{"formula": "BaEu2Cu6Al3", "sg": "C2/m", "case": "+3.6% biaxial strain in the (010) plane", "xc": "HSE12s", "DOS within ~0.4 eV of EF [states/eV per atom]": 0.426, "near-EF spin polarization [%]": -5.43, "max. atomic spin moment ms [μ_B]": 7.020}